Calculated properties

| compound | space group | system | theory | result |
|---|---|---|---|---|
| Ti2RhIrSb2 | Pm | 121Sb Mössbauer spectrum | r2SCAN meta-GGA | mean isomer shift against InSb 2.76 mm/s |
| monoclinic BaNiScTe3 | #12 | - | HSE06 hybrid DFT | calculated band gap 0.37 eV |